DFT results

At the PBE+D3(BJ) level, MgCdZn4O6 (Cm, no. 8) (remark: doubtful: it includes the strain energy of another functional's geometry) shows a formation energy of -1.57 eV/atom. At the GGA-PBE level, InGaPAs (Cm, no. 8) shows a formation energy of -0.30 eV/atom. At the r2SCAN+D3(BJ) level, Cs2FBr (R-3m, no. 166) (remark: doubtful: it includes the strain energy of another functional's geometry) shows a formation energy of -2.49 eV/atom. At the GGA-PBE level, TiSnS2Se2 (P3m1) (remark: doubtful: it includes the strain energy of another functional's geometry) shows a formation energy of -0.73 eV/atom.